compound  symmetry  method  heat of formation [eV/atom]
La8FeCo2  C2/m  DFT (r2SCAN)  0.12
RbBiCu2Cl6  R-3  r2SCAN+rVV10  -1.17
CaPtGa  P-62m  DFT (r2SCAN)  -0.93
VCr2Ga  Ama2  DFT (r2SCAN)  -0.09
BaSrAg2Sb2  P-3m1  r2SCAN+rVV10  -0.90
K2YbCuCl6  Fm-3m  r2SCAN+rVV10  -2.04
Hf2FePd  P4/mmm  DFT (r2SCAN)  -0.35
Pd3Te  I-4  DFT (r2SCAN)  -0.24
IrPdZnIn  F-43m  DFT (r2SCAN)  -0.36
K2Li2ZrO4  C2/m  DFT (r2SCAN)  -2.46
Y2Mg2Cu3  C2/m  DFT (r2SCAN)  -0.12
Rb2CuAsCl6  Fm-3m  r2SCAN+rVV10  -1.44
Co2NiPd8  C2/m  DFT (r2SCAN)  0.00
YFe4Ni8  I4/mmm  DFT (r2SCAN)  -0.11
PbCo2V2O8  I4_1cd  r2SCAN+U  -1.96
NaZnInF4  P21/m  DFT (r2SCAN)  -2.48
NaTl3Os2O9  Cmcm  DFT (r2SCAN)  -1.12
Pd7InBi2As2  C2/m  DFT (r2SCAN)  -0.35
In2SnI2Cl2  Immm  r2SCAN+rVV10  -0.76
Ti2Pt3Si4  Cmce  DFT (r2SCAN)  -0.72
K2WBr2Cl4  I4/m  r2SCAN+U+rVV10  -1.53
KNaGeF6  Pnma  DFT (r2SCAN)  -2.95
Sc2TiP3  C2/m  DFT (r2SCAN)  -1.53
LaEuI4  C2/c  r2SCAN+rVV10  -1.76